First-principles data

Q: What does DFT (LDA) give for BeZnSeTe (P3m1) (pressure: 1.5 GPa)?
A: The theoretical electronic band gap is 1.40 eV.

In experiments on Ga2Se3 (Cc), the band gap is 2.04 eV (β, 77 K, indirect, electroabsorption).
Task: estimate the DFT-HSE06 result for monoclinic Ga2Se3.
Answer: theoretical electronic band gap 2.10 eV